Computed values

undercoordinated Si site (three C neighbors, one dangling bond) to which O has been added near the boundary between SiO$_{2}$ and the polar planes of 4H-SiC (model 3), 4H-SiC(0001) Si-face/SiO$_{2}$, interface no. 1, 0.7 Å on the semiconductor side by HSE06 (remark: one site in one model; the site was built around H, so may be tight; a lower structure may be missing; not checked against measurements) -> energy required to remove the O atom to a free neutral atom at fixed defect charge 0 4.71 eV, energy required to remove the O atom to a free neutral atom at fixed defect charge -1 6.73 eV, O binding energy relative to the gas-phase atom (positive when bound, E$_{F}$ midway between the VBM and CBM of 4H-SiC) 5.46 eV, O binding energy relative to the gas-phase atom (positive when bound, electron chemical potential at the 4H-SiC CBM) 6.73 eV
N vacancy plus O close to the interface between Al$_{2}$O$_{3}$ and the (0001) face of GaN, in the GaN, 0.9 Å away from interface 2 with Al$_{2}$O$_{3}$, nitrogen face (000$\bar{1}$) by HSE06 (remark: one site in one model; a lower state of another sort isn't counted; not checked against measurements) -> O binding energy E$_{b}$ (free-atom reference, E$_{F}$ at the GaN VBM, positive = bound) 6.01 eV